Calculated properties

Compound	Symmetry	System	Theory	Remark	Result
W$_{3}$Nb	#65	-	DFT-PBEsol	-	electronic density of states near the Fermi level (within about 0.2 eV) 0.398 states/eV per atom; avg. Fermi velocity v$_{F}$ 7.457 10⁵ m/s; G$_{Hill}$ 130.2 GPa; Young's modulus E in the Hill approximation 339.3 GPa; isotropically averaged Drude plasma energy 7.047 eV; (ρλ)_avg over directions 9.168 10⁻¹⁶ Ω m²
ordered AlTe$_{0.25}$Se$_{0.5}$S$_{0.25}$	#156	in the unit cell of Ga$_{4}$TeSe$_{2}$S	PBE+D3(BJ)	-	wavenumber of the lowest-lying optical phonon at the Brillouin zone centre (negative if imaginary) 25.97 cm^-1
InGa$_{3}$Al$_{2}$As$_{6}$	#156	(11-20) in-plane biaxial strain of -0.5%	DFT-PBEsol	doubtful: the gap is so narrow that the bands may be inverted	harmonic mean of the directional hole effective masses 0.137 m_e
Ca$_{2}$BiTaO$_{6}$	#14	-	vdW-DF-C09	-	formation energy -2.72 eV/atom
ordered In$_{0.8}$Ga$_{0.2}$P$_{0.2}$As$_{0.8}$	#107	(001) in-plane biaxial strain of +1.5%	DFT-PBE	-	(001) out-of-plane strain -0.689 %
ordered AlAs$_{0.25}$Sb$_{0.75}$	#121	-	PET-OMAD-S (machine-learned potential)	-	G$_{Hill}$ 30.65 GPa; Young's modulus E in the Hill approximation 77.43 GPa; elastic stiffness coefficient c$_{11}$ 83.09 GPa; elastic stiffness coefficient c$_{12}$ 40.52 GPa; elastic stiffness coefficient c$_{13}$ 40.54 GPa; elastic stiffness coefficient c$_{33}$ 81.18 GPa
PtHgPb4	I422	-	DFT-PBE	-	volume per atom 27.0 Å³ per atom
InTe	#160	-	SevenNet-0+D3(BJ) (machine-learned potential)	-	G$_{Hill}$ 7.26 GPa; Young's modulus E in the Hill approximation 19.67 GPa; elastic stiffness coefficient c$_{11}$ 44.77 GPa; elastic stiffness coefficient c$_{12}$ 20.44 GPa; elastic stiffness coefficient c$_{13}$ 11.22 GPa; elastic stiffness coefficient c$_{33}$ 33.01 GPa